formula & symmetry & system & method & result \\
\hline
PtPdYSi$_{2}$ (0 0 1) surface & P4/nmm & Y termination above Pt and, on the other side, Si termination above 2 Pd & r2SCAN & mean surface excess energy per unit area 1.75 J/m^2; mean surface stress (f$_{xx}$ + f$_{yy}$)/2 (tension positive) 0.0 N/m \\
Al$_{4}$RuSc$_{5}$ (1 0 0) surface & P4/mmm & Al (out of RuAl$_{4}$) termination above 5 Sc and, on the other side, RuAl$_{3}$ (out of RuAl$_{4}$) termination above 5 Sc & r2SCAN & mean surface excess energy per unit area 1.82 J/m^2; mean surface stress (f$_{xx}$ + f$_{yy}$)/2 (tension positive) 1.0 N/m \\
In$_{6}$Ba$_{11}$O$_{3}$ (1 1 0) surface & I4/mcm & Ba termination above Ba$_{6}$O$_{4}$ and, on the other side, Ba$_{4}$In$_{4}$ termination above In & r2SCAN & mean surface excess energy per unit area 0.54 J/m^2; mean surface stress (f$_{xx}$ + f$_{yy}$)/2 (tension positive) 0.7 N/m \\
C15 Cr$_{2}$Nb (1 1 0) surface & Fd$\bar{3}$m & half a plane of Cr termination above NbCr & r2SCAN & mean surface excess energy per unit area 3.29 J/m^2; mean surface stress (f$_{xx}$ + f$_{yy}$)/2 (tension positive) 3.5 N/m \\
Cr2TiTe4 & C2/m & (100) surface, ending in Te over Ti and, on the other side, ending in Te over Cr & r²SCAN+rVV10 & mean surface excess energy per unit area 0.82 J/m^2; mean surface stress (f$_{xx}$ + f$_{yy}$)/2 (tension positive) 0.2 N/m \\
ZrAuIn & F-43m & (311) surface, ending in In over Zr and, on the other side, ending in Au over Zr & r2SCAN & mean surface excess energy per unit area 1.83 J/m^2; mean surface stress (f$_{xx}$ + f$_{yy}$)/2 (tension positive) 0.8 N/m \\
CaIrSi3 & I4mm & (101) surface, ending in Ca over Si and, on the other side, ending in Si over Si and Ir & r2SCAN & mean surface excess energy per unit area 1.21 J/m^2; mean surface stress (f$_{xx}$ + f$_{yy}$)/2 (tension positive) 1.2 N/m \\
PtMnSb (1 1 1) surface & F$\bar{4}$3m & Sb termination above Pt and, on the other side, Mn termination above Pt & r2SCAN & mean surface excess energy per unit area 1.11 J/m^2; mean surface stress (f$_{xx}$ + f$_{yy}$)/2 (tension positive) -0.6 N/m \\
Ga$_{4}$Au$_{3}$Sr$_{2}$Si (0 0 1) surface & P$\bar{4}$m2 & Sr termination above Ga and, on the other side, Au termination above 2 Ga & r2SCAN & mean surface excess energy per unit area 1.10 J/m^2; mean surface stress (f$_{xx}$ + f$_{yy}$)/2 (tension positive) 0.3 N/m \\
AuCuSc (0 0 1) surface & I4mm & Cu termination above Sc and, on the other side, Au termination above Sc & r2SCAN & mean surface excess energy per unit area 1.84 J/m^2; mean surface stress (f$_{xx}$ + f$_{yy}$)/2 (tension positive) 1.0 N/m \\
AlInCu$_{2}$S$_{4}$ (1 0 2) surface & I$\bar{4}$ & S termination above Cu$_{2}$InAlS$_{3}$ and, on the other side, Cu$_{2}$InAlS$_{3}$ termination above S & r2SCAN & mean surface excess energy per unit area 0.63 J/m^2; filled surface-state level above E$_{v}$ 0.30 eV; mean surface stress (f$_{xx}$ + f$_{yy}$)/2 (tension positive) 0.3 N/m \\
Pt$_{4}$Co (1 0 1) surface & I4/mmm & Co termination above Pt and, on the other side, Pt termination above Pt and Pt & r2SCAN & mean surface excess energy per unit area 2.00 J/m^2; mean surface stress (f$_{xx}$ + f$_{yy}$)/2 (tension positive) 2.1 N/m \\
La$_{3}$WO$_{9}$B (11$\bar{2}$1) surface & P6$_{3}$ & O termination above O$_{2}$B and, on the other side, O termination above 3 O & r2SCAN & mean surface excess energy per unit area 0.90 J/m^2; mean surface stress (f$_{xx}$ + f$_{yy}$)/2 (tension positive) 1.2 N/m \\
Ca$_{3}$N$_{2}$ (tricalcium dinitride) & Ia$\bar{3}$ & (2 1 1) face, half a plane of Ca$_{2}$N$_{2}$ termination above CaN & r2SCAN & mean surface excess energy per unit area 1.09 J/m^2; mean surface stress (f$_{xx}$ + f$_{yy}$)/2 (tension positive) 0.0 N/m \\
dyscrasite (Ag$_{3}$Sb) & Pmm2 & (0 1 0) face, 2 Ag termination above AgSb and, on the other side, AgSb termination above 2 Ag & r2SCAN & mean surface excess energy per unit area 0.70 J/m^2; mean surface stress (f$_{xx}$ + f$_{yy}$)/2 (tension positive) 2.2 N/m \\
Ru2MnAl & Fm-3m & (111) surface, ending in half a plane of Ru over Al and, on the other side, ending in half a plane of Ru over Mn & r2SCAN & mean surface excess energy per unit area 3.05 J/m^2; mean surface stress (f$_{xx}$ + f$_{yy}$)/2 (tension positive) 1.3 N/m \\